{"compound": "NH4B5O6(OH)4·2H2O", "space_group": "Aea2", "method": "r2SCAN+rVV10", "electron DOS mass m_de [mₑ]": 0.59, "effective density of states for electrons at T = 300 K [cm^-3]": 1.1e+19, "gap to the next-higher conduction band [eV]": 0.85, "hole effective mass [mₑ]": 19, "DOS effective mass m*_DOS (holes) [mₑ]": 12, "effective density of states for holes at T = 300 K [cm^-3]": 1e+21}
{"compound": "AlTaVO6", "space_group": "P42nm", "method": "r2SCAN+U", "electron DOS mass m_de [mₑ]": 19, "effective density of states for electrons at T = 300 K [cm^-3]": 2e+21, "energy of the next same-spin conduction band above the lowest conduction band [eV]": 0.09, "hole effective mass [mₑ]": 6.0, "DOS effective mass m*_DOS (holes) [mₑ]": 12, "effective density of states for holes at T = 300 K [cm^-3]": 9.8e+20}